DFT results

Compound  Space group  Theory  Hole mass (harmonic mean over directions) [m_e]
Ba4SbTe2Cl  I4/mmm  mBEEF  0.479